HSE06 on r²SCAN geometries gives an H atom (neighbours In at 1.88 Å (which has 5 O), In at 2.05 Å (5 O); nearest O at 2.49 and 2.51 Å) at interstitial H (charge -1; as H on metal; nearest metals In at 1.9 Å, In at 2.1 Å, In at 2.8 Å, In at 2.8 Å and Zn at 2.9 Å) in low-density amorphous InGaZnO<sub>4</sub> (4.75 g/cm³) (remark: such values missed their lab check, which had only other elements; a learned potential made the glass; the structure isn't a minimum in HSE06; usually not the lowest form at this charge) a ²H quadrupole coupling constant C_Q of 0.037 MHz and an EFG asymmetry parameter η of 0.78.